Computed values

PBEsol run on Ti₃Mo₂Co (space group No. 123), neutral point defect V_Ti (14-fold site), 24-atom cell, from the pure elements finished: formation energy = 3.64 eV
HSE06 run on Ga7P6As (space group R3), neutral Ga vacancy (site 2 of 3), 28-atom cell, from the pure elements (remark: doubtful: it includes the strain energy of another functional's geometry) finished: formation energy = 5.26 eV
HSE06 run on ordered Sn₀.₅Ge₀.₅O₂ (space group No. 12), neutral point defect V_Ge, 36-atom cell, from the pure elements finished: formation energy = 11.71 eV
r2SCAN+SOC run on Sr₃La₃ScSe₈ (space group No. 166), neutral point defect V_Se (5-fold site), 30-atom cell, from the pure elements (remark: doubtful: it includes the strain energy of another functional's geometry) finished: formation energy = 5.06 eV
MACE-MPA-0 (machine-learned potential) run on In₂Al₅As₄Sb₃ (space group No. 8), neutral point defect As_Al (site 4 of 5), 42-atom cell, from the pure elements finished: formation energy = 1.68 eV
SevenNet-l3i5 (machine-learned potential) run on HfTa₇C₈ (space group No. 10), neutral point defect Hf_Ta (site 5 of 5), 32-atom cell, from the pure elements finished: formation energy = -0.96 eV
r2SCAN run on MnB₂TiO₆ (space group No. 148), neutral point defect V_Ti, 40-atom cell, from the pure elements finished: formation energy = 9.75 eV
BEEF-vdW run on Hf5ZrRu6 (space group Cmmm), neutral Zr-on-Hf antisite (site 3 of 3), 36-atom cell, from the pure elements (remark: doubtful: it includes the strain energy of another functional's geometry) finished: formation energy = 0.31 eV
r2SCAN+rVV10 run on BaYMnS4 (space group P21/m), neutral Mn-on-Y antisite, 28-atom cell, from the pure elements (remark: doubtful: it includes the strain energy of another functional's geometry) finished: formation energy = 4.63 eV
HSE06 run on CsK₂Br₃ (space group No. 71), neutral point defect Cs_K, 30-atom cell, from the pure elements finished: formation energy = -0.04 eV
r2SCAN run on Ca₂MgZn₄Al₃ (space group No. 115), neutral point defect Zn_Al (5-fold site), 30-atom cell, from the pure elements finished: formation energy = 0.09 eV
r2SCAN run on InSnSe₃, neutral point defect V_Sn in a sheet, 30-atom cell, from the pure elements finished: formation energy = 1.51 eV
r2SCAN+SOC run on Ba₈Bi₅Se (space group No. 82), neutral point defect V_Ba (9-fold site), 28-atom cell, from the pure elements (remark: doubtful: it includes the strain energy of another functional's geometry) finished: formation energy = 3.02 eV
r2SCAN run on Ga8P5As3 (space group P1), neutral P vacancy (site 5 of 5), 32-atom cell, from the pure elements finished: formation energy = 3.76 eV
r2SCAN run on Cd₅HgSe₃Te₃ (space group No. 156), neutral point defect V_Te (site 3 of 3), 36-atom cell, from the pure elements (remark: doubtful: two programs disagree under PBEsol) finished: formation energy = 2.81 eV
r2SCAN run on ordered PbS₀.₂₅Se₀.₇₅ (space group No. 123), neutral point defect Seᵢ, 32-atom cell, from the pure elements finished: formation energy = 1.47 eV
HSE06 run on LaAuS₂ (space group No. 7), neutral point defect Sᵢ, 32-atom cell, from the pure elements finished: formation energy = 0.19 eV
r2SCAN run on PtSeTe (space group No. 12), neutral point defect V_Se, 36-atom cell, from the pure elements (remark: doubtful: it includes the strain energy of another functional's geometry) finished: formation energy = 1.74 eV
r2SCAN run on MgCd₂S₂Te (space group No. 156), neutral point defect V_Cd (next to 4 S), 24-atom cell, from the pure elements (remark: doubtful) finished: formation energy = 3.26 eV
PBEsol run on Pt₃PdTe₈ (space group No. 12), neutral point defect V_Te (site 2 of 3), 36-atom cell, from the pure elements finished: formation energy = 2.00 eV
PBEsol run on Ca₅MgGa₂ (space group No. 69), neutral point defect Ga_Ca (14-fold site), 32-atom cell, from the pure elements finished: formation energy = 0.10 eV
AM05 run on VWRu6 (space group P-6m2), neutral Ru vacancy (site 1 of 2), 24-atom cell, from the pure elements (remark: doubtful: it includes the strain energy of another functional's geometry) finished: formation energy = 2.99 eV
SevenNet-l3i5 (machine-learned potential) run on Ca₅Au₂Sn (space group No. 69), neutral point defect V_Sn, 32-atom cell, from the pure elements finished: formation energy = 2.27 eV
PBEsol run on RbCu2Br3 (space group Cmcm), neutral Br vacancy (5-fold site), 24-atom cell, from the pure elements finished: formation energy = 3.38 eV
SOGGA run on NaZr₂TiF₁₁ (space group No. 12), neutral point defect Oᵢ, 30-atom cell, from the pure elements (remark: doubtful: it includes the strain energy of another functional's geometry) finished: formation energy = -5.08 eV
BLYP run on NaHCN₂ (space group No. 57), neutral point defect N_C, 40-atom cell, from the pure elements (remark: doubtful: it includes the strain energy of another functional's geometry) finished: formation energy = 2.91 eV
PET-OMat-S (machine-learned potential) run on Ag9Cu3Sn4 (space group Pm), neutral H interstitial, 32-atom cell, from the pure elements finished: formation energy = 0.59 eV
PBEsol run on Nb₂WAlC₂ (space group No. 156), neutral point defect V_W (6-fold site), 48-atom cell, from the pure elements finished: formation energy = 2.05 eV
optPBE-vdW run on Ca₂AgCu₄As₃ (space group No. 115), neutral point defect V_Ca, 30-atom cell, from the pure elements (remark: doubtful: it includes the strain energy of another functional's geometry) finished: formation energy = 2.96 eV
MACE-MPA-0 (machine-learned potential) run on NbW2MoSe8 (space group Cm), neutral W vacancy (site 1 of 2), 24-atom cell, from the pure elements (remark: doubtful: it includes the strain energy of another functional's geometry) finished: formation energy = 3.23 eV
r2SCAN run on SnGe₁₁ (space group No. 6), neutral point defect V_Ge (site 2 of 11), 24-atom cell, Sn-rich (remark: doubtful: a label or description may not fit the structure that was computed) finished: formation energy = 1.79 eV
r2SCAN+D3(BJ)-ATM run on InGa₅Al₂Sb₈ (space group No. 1), neutral point defect Ga_Al (site 1 of 2), 32-atom cell, from the pure elements (remark: doubtful: it includes the strain energy of another functional's geometry) finished: formation energy = 0.07 eV